Calculated properties

| compound | case | functional | strain energy [meV per atom] | uniaxial stress as force per unit width (positive for tension) [N/m] |
|---|---|---|---|---|
| WSSe | two-dimensional crystal, +0.75% uniaxial strain along a shortest lattice vector | PET-OMat-S (machine-learned potential) | 0.628 | 0.863 |